Li2BaSiSe4 [I-42m, No. 121], (100) face / r2SCAN / IP 6.05 eV
Mn3Ge5Br16 [C2/m], (001) surface / r2SCAN / IP 6.62 eV
β-Zr2N2S, (0001) face / r2SCAN / IP 6.75 eV
rucklidgeite (PbBi2Te4) [R-3m, No. 166], (0001) face / r2SCAN+rVV10 / IP 5.66 eV
YGaTeO6 [P-31c, No. 163], (10-12) face / r2SCAN / IP 6.84 eV
CdAlBiTe [Pmn21], (010) surface / r2SCAN / IP 4.75 eV
K2SnTe3 [P-1, No. 2], (110) face / r2SCAN / IP 4.90 eV
La2SnO5 [Pnma, No. 62], (210) face / r2SCAN / IP 6.02 eV
Cu2ZnSiSeS3 [Pc, No. 7], (010) face / r2SCAN / IP 5.31 eV
CuHg2AlS4 [I-42m, No. 121], (001) face / r2SCAN+rVV10 / IP 5.17 eV
Fe5(PO4)4 [P-1, No. 2], (1-10) face / r2SCAN / IP 6.30 eV
hafnium titanate [Cmmm, No. 65], (010) face / r2SCAN / IP 7.32 eV